Computed values

Formula  Symmetry  Theory  Surface energy per unit area [J m-2]
rhombohedral Fe6ZnInN2 (01-12)  No. 166  DFT-r2SCAN  1.3